Calculated properties

Compound; System; Functional; Remark; Shortest N-Mo distance (adsorbate N, surface Mo) [angstrom]; d_max(C-C) within the adsorbate [angstrom]; C-N bond length of the adsorbed species [angstrom]
(CH3)3CNH2* on N(CH3)2-precovered Mo(110), 3.6 N(CH3)2 nm⁻²; 1.12 nm² cell; rev-vdW-DF2; the layer rearranges into a higher form than its reference, and a lower one may exist; 2.38; 1.53; 1.50